SiH4 on the (110) surface of molybdenum was studied in optB88-vdW//rev-vdW-DF2 (remark: the same calculation in rev-vdW-DF2 missed its lab check; some starts fell apart, so it may be short-lived), where its adsorption energy E_ads (negative = bound) equals -2.26 eV. Cl2/anatase-TiO2(101), clean surface (adsorbed as the whole molecule, 0.86 per square nanometre) was studied in rev-vdW-DF2//r2SCAN+rVV10 (remark: not checked against measurements), where its adsorption energy (negative if bound) equals -0.36 eV. Within HSE06-D3//r2SCAN+rVV10, atomic F adsorbed on α-cristobalite SiO2(101) with 4.9 NH2 per nm² (coverage 0.61 per nm²) (remark: not checked against measurements; the surface is metastable, as it has a lower form; at best metastable, as a reacted form is lower in r2SCAN+rVV10) is found to have an adsorption energy (negative if bound) of -1.43 eV and an adsorption energy relative to ½ F2 of -0.66 eV. Within optB88-vdW//rev-vdW-DF2, Ru(tmm)(CO)3 adsorbed on Ru(0001) precovered with 10.1 O per nm² (1.59 nm² cell, tmm: trimethylenemethane) (remark: the same calculation in rev-vdW-DF2 missed its lab check on clean surfaces) is found to have an adsorption energy E_ads (negative = bound) of -1.44 eV. Within r2SCAN+rVV10 in VASP, SiCl4 adsorbed on bare Si(111), with adatoms and rest atoms (2×2) (coverage 0.65 per nm², intact) (remark: this method missed its lab check; at best metastable, as a reacted form is lower in r2SCAN+rVV10) is found to have an adsorption energy (negative if bound) of -0.50 eV. atomic Cl adsorbed on chlorinated monoclinic HfO2(-111), with 2.3 terminal Cl and 6.9 bridging Cl per nm² (coverage of 0.76 × 10¹⁴ cm⁻²) was studied in HSE06-D3//r2SCAN+rVV10 (remark: not checked against measurements), where its adsorption energy (negative if bound) equals -0.51 eV and its adsorption energy relative to ½ Cl2 equals 0.80 eV. Within r2SCAN+rVV10, H2S/bixbyite-Y2O3(111) (clean surface) (adsorbed as the whole molecule, 0.52 per square nanometre) (remark: not checked against measurements; at best metastable, as a reacted form is lower in r2SCAN+rVV10) is found to have an adsorption energy (negative if bound) of -0.42 eV. MeSH adsorbed on hydroxylated α-Al2O3(0001), with 15.3 bridging OH per nm² (adsorbed as the whole molecule, 0.73 per square nanometre) was studied in rev-vdW-DF2//r2SCAN+rVV10 (remark: not checked against measurements), where its adsorption energy (negative if bound) equals -0.45 eV. ZrCl4 adsorbed on hydroxylated β-Ga2O3(010), with 5.8 terminal OH and 5.8 bridging OH per nm² (coverage 0.73 per nm², intact) was studied in RPBE-D3//r2SCAN+rVV10 (remark: not checked against measurements; partly dissociated, with a bond stretched by over 18%; at best metastable, as a reacted form is lower in r2SCAN+rVV10), where its adsorption energy (negative if bound) equals -1.77 eV. trimethyl(pyrrolidino)silane adsorbed on bare RuO2(110) (adsorbed as the whole molecule, 0.85 per square nanometre) was studied in rev-vdW-DF2 (remark: the same calculation in r2SCAN+rVV10 missed its lab check; at best metastable, as a reacted form is lower in r2SCAN+rVV10), where its adsorption energy (negative if bound) equals -1.63 eV. Within RPBE-D3//r2SCAN+rVV10, atomic H adsorbed on β-Si3N4(0001) with 6.0 OH and 6.0 NH per nm² (coverage of 0.67 × 10¹⁴ cm⁻²) (remark: not checked against measurements; the surface is metastable, as it has a lower form) is found to have an adsorption energy (negative if bound) of -0.08 eV and an adsorption energy relative to ½ H2 of 2.21 eV.